crystal, system, method, remark, result
4H-SiC, "platinum interstitial migration, path: the lowest for long-range travel within one plane, charge +2", hybrid DFT (HSE06), not checked against measurements, Em 2.03 eV
diffusion of the Ti self-interstitial along the (131) twin boundary in C54 TiSi2, with a the shortest axis and c the longest, RPBE, not checked against measurements; a path might leave an antisite behind; may depend on the cell's width, "activation energy for in-plane migration normal to [10-1] 1.87 eV; lowest activation energy for migration along the boundary minus that in the bulk 0.60 eV; migration barrier in the easiest direction minus the bulk's, plus the segregation energy -0.50 eV"